Compound & Case & Method & Computed band gap [eV] & measured \\
\hline
β-Li$_{3}$Sb & start: r²SCAN & GW (G₀W₀@r2SCAN) & 1.64 & band gap 1.25 eV (β) \\